[r2SCAN (Freysoldt)] threefold vacancy beside Sn in HfO2, 5 nm on 2.6 nm of SiO2: binding energy = 0.379 eV, memory window = 1.80 V, log10 of the retention time in s = 0.766, log10 of the erase time in s = -1.37